First-principles data

compound, symmetry, functional, volume [Å³/atom]
K3NbSe4, R3c, PET-OMat-S (machine-learned potential), 34.0